Computed values

formula, symmetry, case, theory, remark, net magnetic moment [μB per atom]
Mn3Rh, P-4m2, +5.4% shear strain between [001] and [110], GGA-PBEsol, -, 0.0
cubic IrNi₇, "Fm-3m, cubic", +3% axial strain in the [001] direction, DFT-LDA, -, 0.4
V2IrNi2Si4, P3m1, -1% uniaxial strain along [0001], vdW-DF-C09, -, 0.2
triclinic Co₄Pd₅PtNi₂, "P1, triclinic", "P1 ordered phase, 40% dissimilar pairs", HISS, "doubtful: the cells may be in different spin or electronic states, so their differences needn't come from the stated change", 1.0
trigonal HfZrVS₆, "P3m1, trigonal", -, GGA-PBEsol, -, 0.1
cubic K₂NaUCl₆, "Fm-3m, cubic", -, PBEsol+SOC, -, 0.3
tetragonal CuMn₂InS₄, "I-42m, tetragonal", -, DFT-LDA, -, 0.0
orthorhombic Ag₂FeSnS₄, "Fmm2, orthorhombic", -1% isotropic strain within the (001) plane, HSEsol, -, 0.0
tetragonal Zr₂FeIr₂CoAl₂, "P-4m2, tetragonal", +0.5% axial strain in the [001] direction, HSE, -, 0.1
cubic Co₈Fe₄AlSi₃, "Pm-3m, cubic", -, r²SCAN, -, 1.4
orthorhombic SrPdFeAl₅, "Imm2, orthorhombic", -, vdW-DF2, -, 0.2
tetragonal ZrPt₅Co₂, "I4/mmm, tetragonal", "AFM, alternating (100) planes", GGA-PBEsol, -, 0.0
Sr2Cu2CoO2S2, I4/mmm, -, r²SCAN, "doubtful: the cells may be in different spin or electronic states, so their differences needn't come from the stated change", 0.2
TaMnIr6, P4/mmm, spins 120° spiral, GGA-PBEsol, -, 0.0
tetragonal Sr₃Fe₂O₄I₂, "I4/mmm, tetragonal", -, HSE, -, 0.7
HfNi6Al, Amm2, on the lattice of HfPd6Al, r²SCAN, -, 0.1
monoclinic VHfS₂Se₂, "C2/m, monoclinic", -, DFT-LDA, -, 0.2
EuHg, Pm-3m, started as CsCl type, PBEsol+D3(BJ)+U, -, 3.6
trigonal RbCuScF₆, "P312, trigonal", -, MS-B86bl, -, 0.1
tetragonal Gd₃O₂F₄, "I4/mmm, tetragonal", -, r²SCAN, -, 2.4
orthorhombic MnPt₂Al, "Cmmm, orthorhombic", +3% isotropic strain within the (010) plane, GGA-PBEsol, not the ground state, 1.1
rhombohedral Mn₂Pd₄InAs, "R-3m, rhombohedral", in the Mn₂Pd₄InSb lattice, GGA-PBEsol, -, 1.1
trigonal V₂Sn₃S₂Se₈, "P3m1, trigonal", in the Ta₂Sn₃S₂Se₈ lattice, r2SCAN+rVV10, -, 0.1
monoclinic Fe₃Si₄, "C2/m, monoclinic", FM state, BEEF-vdW, -, 0.5